First-principles data

With HSE06, we obtain for an interstitial Cr atom adjacent to a substitutional Al impurity in diamond cubic silicon (charge 0, spin 5/2, about C3v symmetry, nucleus: Si with 4 Si at 2.32 to 2.36 Å, 4.83 Å from the atom with the most spin, mean of 3 alike) a net spin on the atom (in its Voronoi cell) of 0.011 electrons, a net s spin on the atom (in its PAW sphere) of 0.003 electrons and a net d spin on the atom (in its PAW sphere) of 0.002 electrons. With r2SCAN+rVV10, we obtain for the reaction Si-H* + MoO2Cl2 → Si-MoO2Cl* + HCl (ligand exchange on a hydrogen-ended surface) on 4H-SiC(0001), with one H on each top Si atom (0.98 nm² simulation cell) (remark: not checked against measurements; on the hexagonally stacked one of this polytype's two terraces) an adsorption energy before reaction (negative if bound) of -0.26 eV and a reaction energy (from the separated reactants to the separated products, at the best site found) of 1.30 eV. Calculations on an N atom (in C2H6N; bonded to 2 C, and to Ti of the surface) of the adsorbed product of the step SiMe3(NMe2) → SiMe3* + NMe2* on bare TiN(100) surface (0.86 nm⁻² coverage) with r2SCAN on r2SCAN+rVV10 geometries (remark: the product may have lower forms; the hole is probably overscreened in this small cell) yield a Bader charge of N (with the core hole, counting its charge) of -1.19 e and an adsorbate's gain of Bader electrons with the core hole (which overstates the charge transfer) of 0.50. With r2SCAN+rVV10, we obtain for a 4-atom platinum nucleus on the clean distorted cubic TaN(100) surface (putative global minimum, unreacted with the surface) (remark: this method missed its lab check; rests on an intact structure that is metastable against reacting with the surface; the program warned about an electronic state; the slab's magnetism may be an artefact; a soft, vacancy-free slab, unlike the real crystal) a binding energy per atom against isolated adatoms (positive if bound) of 0.61 eV and an energy to detach one atom as an isolated adatom of 0.79 eV. Calculations on cyclo[C(CHCH)CHCHCHCH]* + O* → cyclo[C(CHC)CHCHCHCH]* + OH* on Ir(111) with r2SCAN+rVV10//rev-vdW-DF2 (remark: not checked against measurements) yield a reaction energy (each species adsorbed separately) of 0.32 eV. With RPBE//r2SCAN+rVV10, we obtain for the etch step (*Ge)2(*GeH)Si(OH) + HF(g) + H2O(g) → (*Ge)2(*GeH)SiF + H2O(g) + H2O(g) (HF replacing OH, with H2O as the proton's relay) on Si0.5Ge0.5(100), with OH on each dimer's Si and H on its Ge, on alternate sides of the row (at the Si that starts bonded to O at 1.66, Ge at 2.39, Ge at 2.39 and Ge at 2.46 Å, whose 1.66 Å bond breaks, 1.22 nm² cell) (remark: not checked against measurements; one random arrangement of the alloy) a co-adsorption energy of both molecules before reaction (negative if bound) of -0.58 eV, a reaction energy (from the separated reactants to the separated products) of -0.43 eV, a reaction energy (from the separated reactants to the adsorbed products, before desorption) of -0.45 eV and a desorption energy of both gaseous products of 0.02 eV. With r²SCAN, we obtain for an H atom in an interstitial position near the boundary between monoclinic HfO2(001) and amorphous SiO2 (d = 3.2 Å from interface 2 into a-SiO2, bonding: 1 O (q = +1), 1 Si (q = -1)) (remark: one site in one model; its depth differs with its charge; the same calculation in HSE06 missed its lab check) a transition level above valence band of monoclinic HfO2 (+1/-1) of 3.83 eV. With rev-vdW-DF2, we obtain for an adatom of N on free-standing monolayer 2H-MoTe2 (remark: the same atoms are lower as another defect; such values missed their lab check) a transition level above valence band (+2/+1) of -0.29 eV, a transition level below conduction band (+2/+1) of 1.39 eV, a transition level relative to the vacuum level (+2/+1) of -5.37 eV, a transition level above valence band (+1/0) of 0.13 eV, a transition level below conduction band (+1/0) of 0.98 eV and a transition level relative to the vacuum level (+1/0) of -4.95 eV. Calculations on the substitution step from [SiF(OH)3] + HF to [SiF2(OH)2] + H2O in water with LC-ωPBE-D3(BJ)/SMD//B3LYP-D4 with no outer waters (remark: not checked against measurements, and ωB97M-V/SMD's mean absolute error on binding constants is 8.1 log units) yield a log10 of the equilibrium constant at 25 °C of 4.5. Calculations on the initial uptake of HfCl4 after the inhibitor ethanol (100 Pa; a layer with a one-molecule gap in each cell wherever it stays) on bare TiN(100) versus amorphous SiO2 with 4.1 OH per nm² (precursor partial pressure 10 Pa) with transition-state theory on r2SCAN+rVV10 (no better than guessing on published processes) (remark: this method missed its lab check on sticking probabilities; first steps on ideal surfaces, not a film's selectivity; one patch of a glass that a learned potential made; the slab has a lower form; this approach missed its lab check on selectivity; uptake on TiN(100) is rough) yield a log10 of the uptake rate on TiN(100) over that on SiO2 (150 °C) of -1.7, a log10 of the uptake rate on TiN(100) over that on SiO2 (250 °C) of -2.2 and a log10 of the uptake rate on TiN(100) over that on SiO2 (350 °C) of -2.5. With r2SCAN ΔSCF on r2SCAN+rVV10 geometries, we obtain for a surface Cu atom (bonded to 9 Cu, and to Mg of the adsorbate; level with the adsorbate-free surface's top heavy atom; one of 3 alike) beside reacted MgCp2 (split into C5H5Mg (on Cu) and C5H5 (on Cu)) on uncovered (111) face of copper (1.14 nm⁻² coverage) (remark: its lab check passed, but had no case like this; other products may be lower) a core-level Cu 2p3/2 binding energy (from the Fermi level, calibrated to one measured line) of 932.75 eV, a core-level Cu 2p3/2 binding-energy shift (relative to the substrate's own line) of -0.06 eV, an initial-state part of the Cu 2p3/2 shift (relative to the substrate's own line) of -0.06 eV and a final-state (screening) part of the Cu 2p3/2 shift (relative to the substrate's own line) of 0.00 eV. With HSE06//r2SCAN+rVV10, we obtain for the reaction O(surface) + 2 HF(g) → 2 F(surface) + H2O(g) on initially bare amorphous InGaZnO4 surface after substitution of 2 F for each of 7.7 O atoms per nm² (in-plane supercell area: 1.16 nm2) (remark: not checked against measurements; a rebuilt layer, which a real surface needn't reach; one patch of a glass that a learned potential made) a mean reaction energy (from zero up to this coverage) of -1.51 eV and a mean reaction energy (from 6.0 per nm² up to this coverage) of -1.26 eV.